Formula  Space group  System  Functional  Remark  Result
LaMgPtGe2  I-4m2  -  PET-OMat-S (machine-learned potential)  -  formation enthalpy -0.82 eV atom⁻¹
TaMoW3  I4mm  -  rMS-RPBEl  -  near-Fermi-level density of states (DOS, window half-width ≈ 0.2 eV) 0.329 states/eV per atom
CrB-type YSi  -  -  DFT-r2SCAN  without LO-TO splitting  maximum zone-center phonon frequency (no LO-TO splitting) 337 1/cm
Mg2Cd3Se3Te2  R3m  -3.6% uniaxial strain along [0001], other dimensions held  DFT-HSE06  without LO-TO splitting  maximum zone-center phonon frequency (no LO-TO splitting) 327 1/cm
PbO2  C2/m  +3% uniaxial strain along [010], other dimensions held  DFT-HSE06  -  E(ε) − E(0) 10.42 meV/atom; longitudinal stress in uniaxial tension (+) or compression (−) 7.206 GPa
Ca3Cd2Se4Te  Cm  -  r2SCAN+D3(BJ)  doubtful: it includes the strain energy of another functional's geometry  E_mix (ref. Ca5Se4Te and Cd5Se4Te, both I4/m) 15.57 meV/atom
Mg4InSn  P4/mmm  -  PET-MAD-S 1.6 (machine-learned potential)  -  bulk modulus B 40 GPa
Hf2TiRu3Fe3Sn3  Imm2  on the lattice of Hf2TiRu3Fe3Ge3  optB86b-vdW  -  near-Fermi-level density of states (DOS, window half-width ≈ 0.4 eV) 0.282 states/eV per atom
Rb2Na2SeTe  P4mm  -  DSH  -  calculated band gap 3.58 eV
InAl2N3  P-3m1  at 6 GPa  DFT-r2SCAN  -  V/N 9.5 Å3/atom
Nb2CuC  P63/mmc  -  DFT-HSE06  -  near-Fermi-level density of states (DOS, window half-width ≈ 0.2 eV) 0.526 states/eV per atom
In6GaP7  R3m  -  PET-MAD-S 1.6 (machine-learned potential)  -  V/N 24.9 Å3/atom